Computed values

Task: estimate the DFT-PBE result for Pt$_{2}$Ni$_{3}$ (001) in C2/m (4.2 Å thick layer).
Answer: mean density of states in a window of roughly ±0.2 eV centred on E$_{F}$ 1.720 states/eV per atom, spin polarization ratio near the Fermi energy -71.47 % and largest on-site spin moment 0.944 μB

Task: estimate the DFT-PBE result for a slab cut parallel to the (10$\bar{1}$0) plane of MoC (around 8 Å in thickness).
Answer: mean density of states in a window of roughly ±0.2 eV centred on E$_{F}$ 0.391 states/eV per atom

Q: What does DFT (LDA) give for LiTiO$_{2}$ in P4/mmm?
A: The mean density of states in a window of roughly ±0.2 eV centred on E$_{F}$ is 0.289 states/eV per atom and the ⟨v$_{F}$⟩ is 5.405 10⁵ m/s.

Q: What does DFT-r2SCAN give for the (100) surface of CoNi6 in C2/m (9.9 Å film)?
A: The mean density of states in a window of roughly ±0.2 eV centred on E$_{F}$ is 1.129 states/eV per atom, the spin polarization ratio near the Fermi energy is -74.77 % and the largest on-site spin moment is 1.927 μB.

Task: estimate the optB86b-vdW result for the (111) face of auricupride (Cu$_{3}$Au) (6.4 Å thick layer) (remark: doubtful: the k-mesh, or the interpolation on it, may be too coarse).
Answer: mean density of states in a window of roughly ±0.2 eV centred on E$_{F}$ 0.488 states/eV per atom

Task: estimate the r2SCAN+rVV10 result for the (010) surface of W3Ag in Cmmm (4.4 Å film).
Answer: mean density of states in a window of roughly ±0.2 eV centred on E$_{F}$ 0.997 states/eV per atom

Q: What does DFT-PBEsol give for the (110) surface of B2 MgAg in Pm-3m (11.6 Å film)?
A: The mean density of states in a window of roughly ±0.2 eV centred on E$_{F}$ is 0.342 states/eV per atom.

Task: estimate the DFT (LDA) result for a 2D sheet of 1T-CrTe$_{2}$ in P$\bar{3}$m1 (1-layer).
Answer: mean density of states in a window of roughly ±0.2 eV centred on E$_{F}$ 0.641 states/eV per atom, spin polarization ratio near the Fermi energy 68.29 % and largest on-site spin moment 3.140 μB

Q: What does DFT-PBE give for VAlBi (0001) in P3$_{1}$12 (4.8 Å thick layer)?
A: The mean density of states in a window of roughly ±0.2 eV centred on E$_{F}$ is 0.756 states/eV per atom, the spin polarization ratio near the Fermi energy is 11.94 % and the largest on-site spin moment is 0.155 μB.

Task: estimate the DFT-PBEsol result for the (001) surface of Ti2NbN3 in I4/mmm (12.8 Å film).
Answer: mean density of states in a window of roughly ±0.2 eV centred on E$_{F}$ 0.471 states/eV per atom

Task: estimate the RPBE result for a slab cut parallel to the (001) plane of VSi$_{2}$ (around 10 angstroms thick, outermost vanadium swapped out for tantalum).
Answer: mean density of states in a window of roughly ±0.2 eV centred on E$_{F}$ 0.634 states/eV per atom

Task: estimate the DFT-PBEsol result for Be$_{2}$Co$_{4}$GaGe (11$\bar{2}$0) in R$\bar{3}$m (7.7 Å thick layer).
Answer: mean density of states in a window of roughly ±0.2 eV centred on E$_{F}$ 0.831 states/eV per atom

Q: What does DFT-r2SCAN give for NiAs-type SnCu in P63/mmc?
A: The mean density of states in a window of roughly ±0.2 eV centred on E$_{F}$ is 0.293 states/eV per atom and the ⟨v$_{F}$⟩ is 11.85 10⁵ m/s.

Q: What does DFT-r2SCAN give for AgCoAl (110) in I4mm (12.2 Å thick layer)?
A: The mean density of states in a window of roughly ±0.2 eV centred on E$_{F}$ is 0.506 states/eV per atom.

Q: What does DFT-PBEsol give for the (110) surface of tetragonal WSi2 in I4/mmm (13.6 Å film)?
A: The mean density of states in a window of roughly ±0.2 eV centred on E$_{F}$ is 0.444 states/eV per atom.

Q: What does DFT-PBEsol give for NbO$_{2}$ (001) in C2/m (18.9 Å thick layer)?
A: The mean density of states in a window of roughly ±0.2 eV centred on E$_{F}$ is 0.381 states/eV per atom.

Q: What does DFT-PBE give for the (110) surface of BeFeNi2 in P4/mmm (3.6 Å film)?
A: The mean density of states in a window of roughly ±0.2 eV centred on E$_{F}$ is 0.873 states/eV per atom, the spin polarization ratio near the Fermi energy is -40.67 % and the largest on-site spin moment is 2.890 μB.

Task: estimate the DFT (LDA) result for a slab cut parallel to the (10$\bar{1}$1) plane of TiO (around 7 angstroms thick, outermost oxygen swapped out for sulfur).
Answer: mean density of states in a window of roughly ±0.2 eV centred on E$_{F}$ 0.706 states/eV per atom

Task: estimate the WC result for rocksalt ZrN (001) (6.8 Å thick layer).
Answer: mean density of states in a window of roughly ±0.2 eV centred on E$_{F}$ 0.304 states/eV per atom

Q: What does DFT (LDA) give for the (001) surface of rock-salt InN in Fm-3m (11.6 Å film) (remark: doubtful)?
A: The mean density of states in a window of roughly ±0.2 eV centred on E$_{F}$ is 0.087 states/eV per atom.

Q: What does AM05 give for the (11-20) surface of CoRhAl in P3m1 (5.4 Å film)?
A: The mean density of states in a window of roughly ±0.2 eV centred on E$_{F}$ is 1.298 states/eV per atom, the spin polarization ratio near the Fermi energy is -49.12 % and the largest on-site spin moment is 1.553 μB.

Q: What does PBE+D2 give for the (10-10) surface of δ′-NbN in P63/mmc (10.3 Å film)?
A: The mean density of states in a window of roughly ±0.2 eV centred on E$_{F}$ is 0.482 states/eV per atom.

Task: estimate the DFT-PBEsol result for rocksalt ZrC (001) in Fm$\bar{3}$m (11.7 Å thick layer).
Answer: mean density of states in a window of roughly ±0.2 eV centred on E$_{F}$ 0.182 states/eV per atom

Q: What does DFT-PBE give for TaCu in R$\bar{3}$m?
A: The mean density of states in a window of roughly ±0.2 eV centred on E$_{F}$ is 0.758 states/eV per atom and the ⟨v$_{F}$⟩ is 5.423 10⁵ m/s.

Task: estimate the DFT-PBE result for VMnP (100) in P4/nmm (6.9 Å thick layer) (remark: doubtful).
Answer: mean density of states in a window of roughly ±0.2 eV centred on E$_{F}$ 0.870 states/eV per atom, spin polarization ratio near the Fermi energy -12.78 % and largest on-site spin moment 3.005 μB

Q: What does DFT (LDA) give for 1T-TiSe$_{2}$?
A: The mean density of states in a window of roughly ±0.2 eV centred on E$_{F}$ is 0.314 states/eV per atom and the ⟨v$_{F}$⟩ is 4.414 10⁵ m/s.

Q: What does DFT-r2SCAN give for fluorite-type CoSi$_{2}$ (111) in Fm$\bar{3}$m (15.5 Å thick layer)?
A: The mean density of states in a window of roughly ±0.2 eV centred on E$_{F}$ is 0.436 states/eV per atom.

Task: estimate the PW91 result for a slab cut parallel to the (100) plane of TiSi (around 10 Å in thickness).
Answer: mean density of states in a window of roughly ±0.2 eV centred on E$_{F}$ 0.564 states/eV per atom

Task: estimate the DFT-PBEsol result for the (100) surface of FeNiB2 in Pmn21 (4.6 Å film) (remark: doubtful).
Answer: mean density of states in a window of roughly ±0.2 eV centred on E$_{F}$ 0.472 states/eV per atom

Q: What does DFT-PBE give for rocksalt NiH (001) (7.3 Å thick layer) (remark: doubtful)?
A: The mean density of states in a window of roughly ±0.2 eV centred on E$_{F}$ is 0.529 states/eV per atom.

Q: What does r2SCAN+rVV10 give for a sheet of TiTaS2Te2 in C2/m (1 layer)?
A: The mean density of states in a window of roughly ±0.2 eV centred on E$_{F}$ is 0.559 states/eV per atom.

Q: What does DFT (LDA) give for MoGeSi (100) in I4mm (11.4 Å thick layer)?
A: The mean density of states in a window of roughly ±0.2 eV centred on E$_{F}$ is 0.578 states/eV per atom.